{"compound": "Pb5HgSe3Te3", "space_group": "P3m1, No. 156", "method": "HSE", "lowest optical-branch frequency at the BZ center (negative for an imaginary mode) [cm-1]": -25.48}
{"compound": "TiZnIn2", "space_group": "P4/mmm, No. 123", "method": "rMS-RPBEl", "remark": "doubtful", "Fermi-surface average of vF [10⁵ m/s]": 6.163}
{"compound": "Hf2Nb2CN3", "space_group": "P4mm, No. 99", "method": "HSE", "electronic density of states near the Fermi level (within about 0.2 eV) [states/eV per atom]": 0.274}
{"compound": "Zr2PdBi3", "space_group": "P-4m2", "method": "GGA-PBEsol", "ΔHf [eV per atom]": -0.39}
{"compound": "La2AsTe", "space_group": "P4/mmm, No. 123", "method": "PET-OMat-S (machine-learned potential)", "lowest optical-branch frequency at the BZ center (negative for an imaginary mode) [cm-1]": 60.83}
{"compound": "LaNi2Sn", "space_group": "R-3m, No. 166", "method": "SevenNet-l3i5 (machine-learned potential)", "lowest optical-branch frequency at the BZ center (negative for an imaginary mode) [cm-1]": 67.62}
{"compound": "CaAuP", "space_group": "P63/mmc", "method": "PET-OMAD-S (machine-learned potential)", "GH [GPa]": 39.49, "modulus of elasticity (Hill average) [GPa]": 100.4, "Poisson's ratio νH in the Hill approximation": 0.271, "longitudinal acoustic velocity (polycrystalline average) [km/s]": 4.143, "polycrystalline shear wave velocity [km/s]": 2.321, "Debye temperature from elastic constants [K]": 282.2}
{"compound": "Y3Mg2Al", "space_group": "P4/mmm, No. 123", "system": "keeping the Y3Ag2Al lattice", "method": "WC", "electronic density of states near the Fermi level (within about 0.2 eV) [states/eV per atom]": 0.939}
{"compound": "TiAgB", "space_group": "Cmcm", "method": "TM", "volume [Å³ per atom]": 12.4}
{"compound": "Sr2PbS3", "space_group": "P-3m1, No. 164", "method": "PET-MAD-S 1.6 (machine-learned potential)", "remark": "without LO-TO splitting", "highest optical phonon frequency at Γ [cm-1]": 261}
{"compound": "Mn2FeGa", "space_group": "P4/mmm, No. 123", "method": "MACE-MPA-0 (machine-learned potential)", "lowest optical-branch frequency at the BZ center (negative for an imaginary mode) [cm-1]": 123.7}
{"compound": "HfSn2Te6", "space_group": "P-3m1", "method": "rev-vdW-DF2", "electronic density of states near the Fermi level (within about 0.2 eV) [states/eV per atom]": 0.469}
{"compound": "MgSnP2O8", "space_group": "C2/m, No. 12", "method": "r²SCAN", "volume [Å³ per atom]": 11.4}
{"compound": "Zn2ScAl3O8", "space_group": "R-3m, No. 166", "method": "r²SCAN+D3(BJ)-ATM", "reciprocal of the direction-averaged inverse hole effective mass [m_0]": 1.327}
{"compound": "Ba2Ag2AsSb", "space_group": "P-6m2, No. 187", "method": "HSE", "calculated band gap Eg [eV]": 0.37}
{"compound": "MgBeZn2Te4", "space_group": "R3m, No. 160", "method": "GGA-PBEsol", "lowest optical-branch frequency at the BZ center (negative for an imaginary mode) [cm-1]": 31.59}
{"compound": "Mg3Zn2Sn", "space_group": "P4/mmm, No. 123", "method": "SOGGA", "ΔHf [eV per atom]": -0.08}
{"compound": "Ag2BiGaSe4", "space_group": "I-4", "method": "MACE-MPA-0 (machine-learned potential)", "lowest optical-branch frequency at the BZ center (negative for an imaginary mode) [cm-1]": 14.39}
{"compound": "Co2NiAl3", "space_group": "C2/m, No. 12", "system": "-1.5% (001) biaxial strain", "method": "r²SCAN", "electronic density of states near the Fermi level (within about 0.2 eV) [states/eV per atom]": 0.396, "energy difference ΔE with respect to the unstrained lattice [meV/atom]": 4.701, "⟨σ∥⟩ (tension positive) [GPa]": -4.333}
{"compound": "GaAl4As5", "space_group": "I-4m2, No. 119", "method": "SCAN0", "calculated minimum direct band gap [eV]": 2.937}
{"compound": "Rb2Li2SnO4", "space_group": "C2/m, No. 12", "method": "r²SCAN", "volume [Å³ per atom]": 13.6}
{"compound": "Ba2N2H", "space_group": "C2/c, No. 15", "method": "DFT-LDA", "remark": "doubtful: it includes the strain energy of another functional's geometry", "ΔHf [eV per atom]": -0.85}
{"compound": "Nb6Pt3CuNi2", "space_group": "C2/m, No. 12", "system": "at 20 GPa", "method": "HSE", "volume [Å³ per atom]": 14.0}
{"compound": "Ba2SeS", "space_group": "P4/mmm, No. 123", "method": "HSE", "volume [Å³ per atom]": 34.7}